Relaxed structures from a DFT study of Si2H6 adsorbed on Mo(321) precovered with 6.3 I per nm²

They can include metastable forms and reference structures, such as a clean host or a free molecule. Learned potentials proposed many of the starting structures, and made any amorphous part.

A slab (H6I7Mo66Si2), relaxed in rev-vdW-DF2 with the first 30 atoms held:
81
Lattice="9.9571 0 0 -1.9914 11.1768 0 0 0 27.5" pbc="T T F"
Mo 0 0 6
Mo 7.966 1.863 6
Mo 5.974 3.726 6
Mo 3.983 5.588 6
Mo 1.991 7.451 6
Mo 0 9.314 6
Mo 2.987 0.532 6.841
Mo 0.996 2.395 6.841
Mo 8.961 4.258 6.841
Mo 6.97 6.121 6.841
Mo 4.978 7.983 6.841
Mo 2.987 9.846 6.841
Mo 5.974 1.065 7.683
Mo 3.983 2.927 7.683
Mo 1.991 4.79 7.683
Mo 0 6.653 7.683
Mo 7.966 8.516 7.683
Mo 5.974 10.379 7.683
Mo 8.961 1.597 8.525
Mo 6.97 3.46 8.525
Mo 4.978 5.322 8.525
Mo 2.987 7.185 8.525
Mo 0.996 9.048 8.525
Mo -0.996 10.911 8.525
Mo 3.983 0.266 9.366
Mo 1.991 2.129 9.366
Mo 0 3.992 9.366
Mo 7.966 5.854 9.366
Mo 5.974 7.717 9.366
Mo 3.983 9.58 9.366
Mo 6.978 0.799 10.215
Mo 4.998 2.652 10.218
Mo 3.011 4.526 10.217
Mo 1.008 6.387 10.204
Mo -0.977 8.257 10.209
Mo 6.994 10.115 10.218
Mo 6.022 5.031 11.044
Mo 4.027 6.903 11.043
Mo 0.047 10.627 11.05
Mo 0.042 1.309 11.05
Mo 8.006 3.173 11.076
Mo 2.037 8.762 11.075
Mo 4.994 0.003 11.92
Mo 3.012 1.864 11.884
Mo 0.994 3.716 11.908
Mo -0.983 5.59 11.873
Mo 7.01 7.446 11.879
Mo 4.983 9.303 11.893
Mo 7.981 0.46 12.743
Mo 3.99 4.202 12.707
Mo 1.996 6.049 12.736
Mo 0.046 7.938 12.738
Mo 7.971 9.794 12.734
Mo 5.999 2.334 12.781
Mo 5.003 6.623 13.433
Mo 1.014 1.05 13.457
Mo 9.002 2.997 13.479
Mo 6.928 4.839 13.484
Mo 3.051 8.546 13.49
Mo 0.947 10.401 13.494
Mo 1.966 3.529 14.343
Mo -0.12 5.331 14.311
Mo 7.939 7.141 14.322
Mo 6.003 9.081 14.318
Mo 3.919 1.659 14.439
Mo 3.992 10.78 14.367
H 2.055 11.048 14.912
I 9.104 0.426 15.485
I 3.168 6.103 15.462
I 6.159 3.127 15.58
I 0.19 8.576 15.572
H 2.994 2.604 15.704
I 0.267 3.969 16.703
I 6.603 7.678 16.745
Si 3.721 1.005 16.871
I 3.667 10.352 17.22
H 2.534 0.164 17.263
H 3.453 3.712 18.542
Si 4.16 2.406 18.726
H 5.623 2.673 18.864
H 3.673 1.759 19.983

A slab (H6I7Mo66Si2), relaxed in rev-vdW-DF2 with the first 30 atoms held:
81
Lattice="9.9571 0 0 -1.9914 11.1768 0 0 0 27.5" pbc="T T F"
Mo 0 0 6
Mo 7.966 1.863 6
Mo 5.974 3.726 6
Mo 3.983 5.588 6
Mo 1.991 7.451 6
Mo 0 9.314 6
Mo 2.987 0.532 6.841
Mo 0.996 2.395 6.841
Mo 8.961 4.258 6.841
Mo 6.97 6.121 6.841
Mo 4.978 7.983 6.841
Mo 2.987 9.846 6.841
Mo 5.974 1.065 7.683
Mo 3.983 2.927 7.683
Mo 1.991 4.79 7.683
Mo 0 6.653 7.683
Mo 7.966 8.516 7.683
Mo 5.974 10.379 7.683
Mo 8.961 1.597 8.525
Mo 6.97 3.46 8.525
Mo 4.978 5.322 8.525
Mo 2.987 7.185 8.525
Mo 0.996 9.048 8.525
Mo -0.996 10.911 8.525
Mo 3.983 0.266 9.366
Mo 1.991 2.129 9.366
Mo 0 3.992 9.366
Mo 7.966 5.854 9.366
Mo 5.974 7.717 9.366
Mo 3.983 9.58 9.366
Mo 6.994 0.796 10.22
Mo 4.992 2.663 10.212
Mo 3.017 4.519 10.217
Mo 1.023 6.381 10.216
Mo -0.987 8.251 10.204
Mo 6.993 10.107 10.212
Mo 4.035 6.901 11.048
Mo 2.038 8.763 11.044
Mo 0.05 1.301 11.053
Mo 8.01 3.166 11.056
Mo 6.019 5.036 11.076
Mo 0.05 10.621 11.078
Mo 3.023 1.863 11.899
Mo 0.998 3.695 11.899
Mo -0.987 5.585 11.89
Mo 6.994 7.451 11.889
Mo 5.006 9.303 11.893
Mo 2.994 11.175 11.908
Mo 7.99 0.479 12.717
Mo 5.998 2.343 12.744
Mo 1.993 6.062 12.702
Mo 0.015 7.938 12.724
Mo 4.009 4.215 12.768
Mo 7.999 9.793 12.768
Mo 2.993 8.496 13.439
Mo 0.977 1.055 13.48
Mo 9.022 2.933 13.472
Mo 7.006 4.843 13.477
Mo 4.931 6.687 13.486
Mo 1.037 10.419 13.493
Mo 1.967 3.457 14.291
Mo -0.02 5.408 14.265
Mo 5.897 9.05 14.333
Mo 4.047 10.931 14.301
Mo 3.899 1.549 14.435
Mo 7.89 7.093 14.353
I 0.976 8.108 15.461
I 6.411 2.416 15.555
I 3.804 5.252 15.639
I 7.952 10.642 15.592
H 4.031 0.043 15.667
H 2.838 2.236 15.902
I 0.08 3.642 16.451
I 4.476 9.578 16.766
Si 3.395 1.001 16.861
I 7.314 6.756 16.964
H 2.15 0.303 17.299
H 4.621 3.284 18.643
H 6.027 1.291 18.698
Si 4.624 1.791 18.709
H 3.934 1.337 19.952

A slab (H6I7Mo66Si2), relaxed in rev-vdW-DF2 with the first 30 atoms held:
81
Lattice="9.9571 0 0 -1.9914 11.1768 0 0 0 27.5" pbc="T T F"
Mo 0 0 6
Mo 7.966 1.863 6
Mo 5.974 3.726 6
Mo 3.983 5.588 6
Mo 1.991 7.451 6
Mo 0 9.314 6
Mo 2.987 0.532 6.841
Mo 0.996 2.395 6.841
Mo 8.961 4.258 6.841
Mo 6.97 6.121 6.841
Mo 4.978 7.983 6.841
Mo 2.987 9.846 6.841
Mo 5.974 1.065 7.683
Mo 3.983 2.927 7.683
Mo 1.991 4.79 7.683
Mo 0 6.653 7.683
Mo 7.966 8.516 7.683
Mo 5.974 10.379 7.683
Mo 8.961 1.597 8.525
Mo 6.97 3.46 8.525
Mo 4.978 5.322 8.525
Mo 2.987 7.185 8.525
Mo 0.996 9.048 8.525
Mo -0.996 10.911 8.525
Mo 3.983 0.266 9.366
Mo 1.991 2.129 9.366
Mo 0 3.992 9.366
Mo 7.966 5.854 9.366
Mo 5.974 7.717 9.366
Mo 3.983 9.58 9.366
Mo 7.002 0.798 10.211
Mo 4.982 2.67 10.211
Mo 3.006 4.519 10.217
Mo 1.009 6.393 10.228
Mo -0.984 8.242 10.214
Mo 6.993 10.118 10.216
Mo 8.008 3.172 11.049
Mo 4.029 6.899 11.041
Mo 0.05 1.315 11.067
Mo 6.014 5.046 11.074
Mo 2.029 8.764 11.055
Mo 0.045 10.618 11.075
Mo 3.011 1.867 11.919
Mo 1.02 3.717 11.87
Mo -0.985 5.566 11.928
Mo 6.995 7.462 11.881
Mo 5.02 9.305 11.891
Mo 3.005 11.17 11.868
Mo 7.96 0.465 12.732
Mo 5.993 2.338 12.713
Mo 1.994 6.047 12.712
Mo 3.993 4.231 12.782
Mo -0.004 7.906 12.796
Mo 8.013 9.802 12.759
Mo 3.014 8.496 13.427
Mo 0.957 1.111 13.507
Mo 8.969 2.915 13.48
Mo 6.972 4.854 13.479
Mo 4.93 6.698 13.49
Mo 1.07 10.467 13.491
Mo 3.983 1.484 14.314
Mo 0.025 5.206 14.314
Mo 7.866 7.149 14.332
Mo 5.969 8.997 14.331
Mo 3.982 10.976 14.304
Mo 1.94 3.516 14.355
I 1.092 8.446 15.439
I 6.955 2.473 15.482
I 3.972 5.226 15.63
I 7.985 10.576 15.589
I 2.644 1.988 16.723
I 8.583 5.842 16.724
I 4.56 9.623 16.737
H 2.095 6.599 18.015
H -0.658 9.023 18.579
H 1.456 10.21 18.555
Si 0.652 9.18 19.281
Si 1.807 7.137 19.379
H 0.992 6.128 20.121
H 3.105 7.326 20.094
H 0.393 9.67 20.668

A slab (H6I7Mo66Si2), relaxed in rev-vdW-DF2 with the first 30 atoms held:
81
Lattice="9.9571 0 0 -1.9914 11.1768 0 0 0 27.5" pbc="T T F"
Mo 0 0 6
Mo 7.966 1.863 6
Mo 5.974 3.726 6
Mo 3.983 5.588 6
Mo 1.991 7.451 6
Mo 0 9.314 6
Mo 2.987 0.532 6.841
Mo 0.996 2.395 6.841
Mo 8.961 4.258 6.841
Mo 6.97 6.121 6.841
Mo 4.978 7.983 6.841
Mo 2.987 9.846 6.841
Mo 5.974 1.065 7.683
Mo 3.983 2.927 7.683
Mo 1.991 4.79 7.683
Mo 0 6.653 7.683
Mo 7.966 8.516 7.683
Mo 5.974 10.379 7.683
Mo 8.961 1.597 8.525
Mo 6.97 3.46 8.525
Mo 4.978 5.322 8.525
Mo 2.987 7.185 8.525
Mo 0.996 9.048 8.525
Mo -0.996 10.911 8.525
Mo 3.983 0.266 9.366
Mo 1.991 2.129 9.366
Mo 0 3.992 9.366
Mo 7.966 5.854 9.366
Mo 5.974 7.717 9.366
Mo 3.983 9.58 9.366
Mo 6.995 0.795 10.216
Mo 4.987 2.662 10.209
Mo 3.008 4.521 10.216
Mo 1.021 6.388 10.215
Mo -0.983 8.254 10.208
Mo 6.994 10.11 10.216
Mo 4.035 6.898 11.049
Mo 2.037 8.763 11.047
Mo 0.054 1.309 11.054
Mo 8.007 3.169 11.051
Mo 6.017 5.035 11.074
Mo 0.048 10.623 11.082
Mo 3.012 1.875 11.898
Mo 1.016 3.721 11.893
Mo -0.989 5.582 11.886
Mo 6.999 7.452 11.887
Mo 5.019 9.303 11.887
Mo 2.992 11.166 11.894
Mo 7.976 0.461 12.725
Mo 5.99 2.322 12.724
Mo 1.987 6.061 12.718
Mo 0.018 7.922 12.738
Mo 4.008 4.211 12.766
Mo 8.005 9.797 12.771
Mo 8.971 2.917 13.446
Mo 3.009 8.501 13.439
Mo 0.967 1.113 13.488
Mo 7.008 4.857 13.496
Mo 4.95 6.705 13.482
Mo 1.035 10.447 13.5
Mo 1.933 3.479 14.325
Mo 0.004 5.358 14.309
Mo 5.934 9.038 14.343
Mo 4.034 10.898 14.3
Mo 3.958 1.534 14.406
Mo 7.917 7.075 14.353
I 6.925 2.627 15.459
I 1.047 8.181 15.458
I 4.019 5.129 15.587
I 8.023 10.677 15.587
H 4.444 0.212 15.73
H 2.812 2.208 15.829
Si 3.515 1.076 16.837
I 0.528 4.079 16.76
I 4.569 9.649 16.787
I 7.403 6.864 16.984
H 2.41 0.199 17.325
H 4.735 3.533 18.437
H 6.119 1.531 18.62
Si 4.721 2.051 18.613
H 4.041 1.693 19.892

A slab (H6I7Mo66Si2), relaxed in rev-vdW-DF2 with the first 30 atoms held:
81
Lattice="9.9571 0 0 -1.9914 11.1768 0 0 0 27.5" pbc="T T F"
Mo 0 0 6
Mo 7.966 1.863 6
Mo 5.974 3.726 6
Mo 3.983 5.588 6
Mo 1.991 7.451 6
Mo 0 9.314 6
Mo 2.987 0.532 6.841
Mo 0.996 2.395 6.841
Mo 8.961 4.258 6.841
Mo 6.97 6.121 6.841
Mo 4.978 7.983 6.841
Mo 2.987 9.846 6.841
Mo 5.974 1.065 7.683
Mo 3.983 2.927 7.683
Mo 1.991 4.79 7.683
Mo 0 6.653 7.683
Mo 7.966 8.516 7.683
Mo 5.974 10.379 7.683
Mo 8.961 1.597 8.525
Mo 6.97 3.46 8.525
Mo 4.978 5.322 8.525
Mo 2.987 7.185 8.525
Mo 0.996 9.048 8.525
Mo -0.996 10.911 8.525
Mo 3.983 0.266 9.366
Mo 1.991 2.129 9.366
Mo 0 3.992 9.366
Mo 7.966 5.854 9.366
Mo 5.974 7.717 9.366
Mo 3.983 9.58 9.366
Mo 6.986 0.805 10.221
Mo 4.988 2.659 10.216
Mo 3.008 4.525 10.216
Mo 1.027 6.388 10.209
Mo -0.99 8.259 10.211
Mo 6.986 10.111 10.216
Mo 0.045 1.312 11.044
Mo 2.038 8.766 11.045
Mo 8.001 3.172 11.058
Mo 6.017 5.031 11.075
Mo 4.035 6.903 11.058
Mo 0.037 10.625 11.06
Mo 3.006 1.869 11.87
Mo 1.027 3.728 11.894
Mo -0.979 5.575 11.862
Mo 6.994 7.458 11.907
Mo 5.01 9.312 11.885
Mo 2.991 11.162 11.903
Mo 7.965 0.451 12.732
Mo 1.99 6.054 12.727
Mo 0.029 7.916 12.704
Mo 5.967 2.304 12.78
Mo 4.009 4.205 12.771
Mo 7.985 9.819 12.777
Mo 8.986 2.913 13.441
Mo 0.966 1.118 13.472
Mo 7.027 4.878 13.495
Mo 4.952 6.703 13.489
Mo 3.02 8.5 13.463
Mo 0.991 10.401 13.498
Mo 1.955 3.464 14.349
Mo 0.002 5.377 14.308
Mo 7.958 7.072 14.299
Mo 4.066 10.823 14.343
Mo 3.93 1.507 14.409
Mo 6.001 9.078 14.371
H 2.134 10.925 14.958
I 7.018 2.813 15.431
I 1 8.084 15.48
I 4.007 5.099 15.586
I -1.912 10.792 15.633
H 2.809 2.216 15.673
I 0.522 4.133 16.763
I 6.784 7.487 16.768
Si 4.097 1.008 16.861
I 4.17 10.437 17.187
H 3.043 0.076 17.396
H 5.856 3.208 18.455
Si 4.565 2.486 18.649
H 3.457 3.486 18.752
H 4.635 1.696 19.916

A slab (H6I7Mo66Si2), relaxed in rev-vdW-DF2 with the first 30 atoms held:
81
Lattice="9.9571 0 0 -1.9914 11.1768 0 0 0 27.5" pbc="T T F"
Mo 0 0 6
Mo 7.966 1.863 6
Mo 5.974 3.726 6
Mo 3.983 5.588 6
Mo 1.991 7.451 6
Mo 0 9.314 6
Mo 2.987 0.532 6.841
Mo 0.996 2.395 6.841
Mo 8.961 4.258 6.841
Mo 6.97 6.121 6.841
Mo 4.978 7.983 6.841
Mo 2.987 9.846 6.841
Mo 5.974 1.065 7.683
Mo 3.983 2.927 7.683
Mo 1.991 4.79 7.683
Mo 0 6.653 7.683
Mo 7.966 8.516 7.683
Mo 5.974 10.379 7.683
Mo 8.961 1.597 8.525
Mo 6.97 3.46 8.525
Mo 4.978 5.322 8.525
Mo 2.987 7.185 8.525
Mo 0.996 9.048 8.525
Mo -0.996 10.911 8.525
Mo 3.983 0.266 9.366
Mo 1.991 2.129 9.366
Mo 0 3.992 9.366
Mo 7.966 5.854 9.366
Mo 5.974 7.717 9.366
Mo 3.983 9.58 9.366
Mo 6.975 0.79 10.203
Mo 4.985 2.664 10.231
Mo 3.003 4.516 10.211
Mo 1.02 6.375 10.234
Mo -0.972 8.241 10.204
Mo 6.993 10.111 10.217
Mo 0.03 1.309 11.048
Mo 6.002 5.053 11.017
Mo 2.035 8.767 11.049
Mo 8 3.167 11.056
Mo 4.029 6.906 11.055
Mo 0.034 10.62 11.069
Mo 4.986 0.001 11.915
Mo 2.974 1.866 11.887
Mo 1.008 3.678 11.913
Mo -0.964 5.588 11.871
Mo 7.027 7.432 11.885
Mo 4.984 9.305 11.899
Mo 7.936 0.507 12.716
Mo 5.961 2.388 12.718
Mo 2.08 6.064 12.699
Mo 7.987 9.773 12.716
Mo 4.023 4.219 12.778
Mo 0.042 7.916 12.782
Mo 7.003 4.793 13.445
Mo 8.972 2.915 13.488
Mo 5.012 6.69 13.469
Mo 3.04 8.586 13.507
Mo 1.031 10.349 13.466
Mo 0.951 1.023 13.566
Mo 3.866 1.574 14.297
Mo 0.009 5.245 14.288
Mo 5.938 9.022 14.287
Mo 1.964 3.491 14.427
Mo 3.979 11.033 14.36
Mo 7.883 7.222 14.473
H 6.484 4.114 15.046
I 8.704 0.914 15.453
I 3.856 5.261 15.554
I 0.524 7.623 15.583
Si 7.906 4.795 15.737
H 7.218 8.323 15.894
H -0.422 4.889 16.028
I 0.204 11.138 16
I 3.981 9.054 16.378
I 5.435 1.706 16.591
Si 7.28 6.943 16.889
H 7.653 4.106 17.05
I 1.368 3.296 17.186
H 5.911 6.792 17.461
H 8.204 7.295 18.015

A slab (H6I7Mo66Si2), relaxed in rev-vdW-DF2 with the first 30 atoms held:
81
Lattice="9.9571 0 0 -1.9914 11.1768 0 0 0 27.5" pbc="T T F"
Mo 0 0 6
Mo 7.966 1.863 6
Mo 5.974 3.726 6
Mo 3.983 5.588 6
Mo 1.991 7.451 6
Mo 0 9.314 6
Mo 2.987 0.532 6.841
Mo 0.996 2.395 6.841
Mo 8.961 4.258 6.841
Mo 6.97 6.121 6.841
Mo 4.978 7.983 6.841
Mo 2.987 9.846 6.841
Mo 5.974 1.065 7.683
Mo 3.983 2.927 7.683
Mo 1.991 4.79 7.683
Mo 0 6.653 7.683
Mo 7.966 8.516 7.683
Mo 5.974 10.379 7.683
Mo 8.961 1.597 8.525
Mo 6.97 3.46 8.525
Mo 4.978 5.322 8.525
Mo 2.987 7.185 8.525
Mo 0.996 9.048 8.525
Mo -0.996 10.911 8.525
Mo 3.983 0.266 9.366
Mo 1.991 2.129 9.366
Mo 0 3.992 9.366
Mo 7.966 5.854 9.366
Mo 5.974 7.717 9.366
Mo 3.983 9.58 9.366
Mo 6.989 0.787 10.198
Mo 5 2.662 10.215
Mo 2.999 4.514 10.219
Mo 1 6.392 10.219
Mo -0.976 8.241 10.217
Mo 6.996 10.121 10.222
Mo 0.034 1.318 11.03
Mo 6.009 5.062 11.014
Mo 4.018 6.909 11.012
Mo 8.006 3.166 11.06
Mo 2.02 8.745 11.058
Mo 0.048 10.601 11.07
Mo 2.978 1.843 11.886
Mo 0.988 3.727 11.903
Mo -0.98 5.581 11.907
Mo 7.027 7.468 11.91
Mo 4.97 9.31 11.888
Mo 2.994 11.162 11.88
Mo 7.989 0.489 12.732
Mo 6.008 2.391 12.695
Mo 4.04 4.197 12.745
Mo 2.035 6.065 12.716
Mo 7.974 9.816 12.752
Mo 0.002 7.885 12.869
Mo 6.993 4.78 13.44
Mo 1.047 1.067 13.475
Mo 8.989 2.865 13.504
Mo 5.045 6.666 13.454
Mo 3.018 8.527 13.523
Mo 1.021 10.324 13.477
Mo 4.007 1.514 14.29
Mo 5.951 9.063 14.343
Mo 3.95 10.99 14.286
Mo 2.071 3.522 14.396
H 1.585 5.404 14.441
Mo -0.304 5.201 14.482
Mo 7.811 7.262 14.453
Si 3.381 5.742 14.97
H 4.897 6.518 15.246
I 8.059 1.176 15.611
H 5.034 2.151 15.739
I 0.357 7.678 15.687
I 2.099 0.168 15.97
Si 3.873 3.205 16.236
I 7.372 5.033 16.181
H 2.959 6.131 16.358
I 3.557 9.233 16.353
H 4.79 4.334 16.61
I 0.745 3.875 16.85
I 7.151 8.764 16.852
H 3.5 2.641 17.576

A slab (H6I7Mo66Si2), relaxed in rev-vdW-DF2 with the first 30 atoms held:
81
Lattice="9.9571 0 0 -1.9914 11.1768 0 0 0 30" pbc="T T F"
Mo 0 0 6
Mo 7.966 1.863 6
Mo 5.974 3.726 6
Mo 3.983 5.588 6
Mo 1.991 7.451 6
Mo 0 9.314 6
Mo 2.987 0.532 6.841
Mo 0.996 2.395 6.841
Mo 8.961 4.258 6.841
Mo 6.97 6.121 6.841
Mo 4.978 7.983 6.841
Mo 2.987 9.846 6.841
Mo 5.974 1.065 7.683
Mo 3.983 2.927 7.683
Mo 1.991 4.79 7.683
Mo 0 6.653 7.683
Mo 7.966 8.516 7.683
Mo 5.974 10.379 7.683
Mo 8.961 1.597 8.525
Mo 6.97 3.46 8.525
Mo 4.978 5.322 8.525
Mo 2.987 7.185 8.525
Mo 0.996 9.048 8.525
Mo -0.996 10.911 8.525
Mo 3.983 0.266 9.366
Mo 1.991 2.129 9.366
Mo 0 3.992 9.366
Mo 7.966 5.854 9.366
Mo 5.974 7.717 9.366
Mo 3.983 9.58 9.366
Mo 6.998 0.801 10.215
Mo 4.982 2.668 10.218
Mo 3.005 4.515 10.218
Mo 1.019 6.388 10.222
Mo -0.982 8.243 10.208
Mo 6.987 10.117 10.205
Mo 4.035 6.898 11.045
Mo 2.036 8.765 11.042
Mo 0.049 1.319 11.066
Mo 8.009 3.167 11.057
Mo 6.017 5.038 11.085
Mo 0.044 10.622 11.074
Mo 3.002 1.859 11.94
Mo 1.024 3.727 11.892
Mo -0.985 5.56 11.926
Mo 6.997 7.455 11.883
Mo 5.022 9.311 11.881
Mo 2.996 11.166 11.869
Mo 7.965 0.472 12.739
Mo 5.984 2.333 12.732
Mo 2.025 6.076 12.715
Mo 0.005 7.908 12.741
Mo 8.008 9.807 12.737
Mo 4.005 4.217 12.796
Mo 2.993 8.518 13.436
Mo 0.954 1.119 13.507
Mo 8.958 2.869 13.484
Mo 7.013 4.846 13.484
Mo 4.964 6.715 13.483
Mo 1.026 10.418 13.478
Mo 3.95 1.46 14.321
Mo 0.07 5.27 14.32
Mo 7.853 7.229 14.309
Mo 5.961 8.997 14.335
Mo 3.96 10.946 14.301
Mo 1.914 3.554 14.385
I 7.009 2.25 15.501
I 1.239 7.723 15.455
I 4.161 5.089 15.593
I -1.712 10.334 15.553
I 8.285 5.7 16.624
I 2.587 1.99 16.732
I 4.575 9.589 16.727
H 3.233 6.562 18.86
H 1.129 6.072 19.958
Si 2.61 6.127 20.15
H 3.101 4.753 20.469
H 2.668 8.994 21.533
Si 3.167 7.626 21.866
H 4.649 7.688 22.034
H 2.556 7.195 23.157

A slab (I7Mo66), relaxed in rev-vdW-DF2 with the first 30 atoms held:
73
Lattice="9.9571 0 0 -1.9914 11.1768 0 0 0 27.5" pbc="T T F"
Mo 0 0 6
Mo 7.966 1.863 6
Mo 5.974 3.726 6
Mo 3.983 5.588 6
Mo 1.991 7.451 6
Mo 0 9.314 6
Mo 2.987 0.532 6.841
Mo 0.996 2.395 6.841
Mo 8.961 4.258 6.841
Mo 6.97 6.121 6.841
Mo 4.978 7.983 6.841
Mo 2.987 9.846 6.841
Mo 5.974 1.065 7.683
Mo 3.983 2.927 7.683
Mo 1.991 4.79 7.683
Mo 0 6.653 7.683
Mo 7.966 8.516 7.683
Mo 5.974 10.379 7.683
Mo 8.961 1.597 8.525
Mo 6.97 3.46 8.525
Mo 4.978 5.322 8.525
Mo 2.987 7.185 8.525
Mo 0.996 9.048 8.525
Mo -0.996 10.911 8.525
Mo 3.983 0.266 9.366
Mo 1.991 2.129 9.366
Mo 0 3.992 9.366
Mo 7.966 5.854 9.366
Mo 5.974 7.717 9.366
Mo 3.983 9.58 9.366
Mo 6.994 0.795 10.195
Mo 5.007 2.665 10.21
Mo 3.005 4.519 10.225
Mo 1.014 6.387 10.226
Mo -0.986 8.248 10.199
Mo 6.989 10.114 10.235
Mo 0.042 1.323 11.043
Mo 6.001 5.045 11.021
Mo 8.019 3.178 11.063
Mo 4.029 6.899 11.063
Mo 2.022 8.767 11.069
Mo 0.045 10.605 11.077
Mo 3.017 1.835 11.88
Mo 1.033 3.726 11.915
Mo -0.988 5.578 11.877
Mo 6.982 7.443 11.914
Mo 4.997 9.336 11.884
Mo 3.004 11.164 11.883
Mo 6.035 2.395 12.674
Mo -0.039 7.921 12.741
Mo 7.968 9.798 12.741
Mo 7.998 0.495 12.766
Mo 3.993 4.215 12.777
Mo 2.028 6.061 12.765
Mo 1.031 1.077 13.444
Mo 8.985 2.97 13.495
Mo 6.972 4.809 13.482
Mo 4.992 6.688 13.457
Mo 3.007 8.522 13.454
Mo 0.995 10.381 13.574
Mo 4.087 1.564 14.206
Mo 2.036 3.434 14.31
Mo 7.912 7.185 14.345
Mo 3.959 11.028 14.323
Mo 0.003 5.245 14.376
Mo 5.897 8.972 14.358
I 1.012 8.09 15.37
I 8.12 1.297 15.589
I 2.185 0.715 16.077
I 7.614 5.086 16.214
I 7.679 8.909 16.553
I 1.542 4.619 16.74
I 4.088 9.495 16.66
